When hydrogen interstitial (H_i) in amorphous In-Hf oxide with In:Hf = 5:1 (mean across samples) is calculated with DFT-HSE06 (remark: a learned potential made the glass; the activation energy is too high, to judge by measurements on In-Ga-Zn oxides), the long-range migration barrier from the deepest site (charge +1) is 1.35 eV. When interstitial H in amorphous In-Si oxide (In:Si = 14:1) (152-atom sample no. 1) is calculated with DD-PBE0 (remark: a learned potential made the glass; the activation energy is too high, to judge by measurements on In-Ga-Zn oxides), the long-range migration barrier from the deepest site (charge +1) is 1.28 eV. When interstitial H in amorphous In-Hf-Zn oxide (In:Hf:Zn = 3:1:2) (145-atom sample no. 5) is calculated with DFT-HSE06 (remark: a learned potential made the glass; the activation energy is too high, to judge by measurements on In-Ga-Zn oxides), the long-range migration barrier from the deepest site (charge +1) is 1.28 eV.